Calculated properties

PBEsol+DMFT run on Hf-Ru-Pt compound Hf3Ru2Pt (space group P4/mmm, tetragonal) finished: largest long-lived d-shell local moment in the paramagnetic state = 0.075 μB, largest instantaneous d-shell moment m_inst = 1.472 μB, effective mass enhancement = 1.039
DFT (PBEsol) run on Mg-Ag-Zn compound MgAgZn2 (space group I4/mmm, tetragonal) finished: θD^el = 269.0 K
DFT (PBEsol) run on zirconium titanium vanadium oxide Zr2Ti3VO2 (space group Imm2, orthorhombic), uniaxial [010] strain of -3.6%, laterally clamped finished: density of states within about 0.2 eV of the Fermi energy = 0.631 states/eV per atom, energy difference ΔE with respect to the unstrained lattice = 17.05 meV/atom, σ_uniaxial (tensile > 0) = -11.20 GPa
DFT (PBEsol) run on silver antimonide AgSb2 (space group P-3m1, trigonal), in the CdSb2 lattice finished: basal-plane resistivity scaling figure of merit (ρ0λ) = 10.56 10⁻¹⁶ Ω m², c-axis resistivity–mean free path product = 14.23 10⁻¹⁶ Ω m²
r2SCAN meta-GGA run on lutetium aluminum tantalum oxide LuAlTa2O8 (space group Imm2, orthorhombic) (remark: without LO-TO splitting) finished: ω_max(Γ) = 864 cm^-1
AM05 run on Au-Ni-Sn compound Au2Ni3Sn2 (space group R-3m, rhombohedral) finished: density of states within about 0.2 eV of the Fermi energy = 0.454 states/eV per atom
DD-RSH-CAM run on CsRb3HFBr2 (space group Pm, monoclinic) finished: calculated band gap Eg = 6.64 eV
MACE-MPA-0 (machine-learned potential) run on indium gallium aluminum oxide InGaAl2O6 (space group R3m, rhombohedral) finished: formation enthalpy = -2.40 eV atom⁻¹
r2SCAN meta-GGA run on BaMgCu2V2O8 (space group P-3) finished: atomic volume = 12.4 Å³ per atom
r2SCAN+SOC run on copper zirconium phosphide Cu2ZrP2 (space group P-3m1, trigonal), +4.5% axial strain in the [0001] direction finished: atomic volume = 15.8 Å³ per atom
DFT (PBEsol) run on CaBeSbH (space group P3m1, trigonal) finished: static dielectric constant = 16.1
r2SCAN meta-GGA run on Pb2Sn3HgTe6 (space group Cm) finished: mass density = 7.402 g/cm^3, nearest-neighbor distance averaged over all atoms = 3.144 Å, lattice parameter along the a axis = 19.78 Å, cell parameter along the b axis = 4.520 Å, length of lattice vector c = 8.936 Å, β (conventional cell) = 102.7 degrees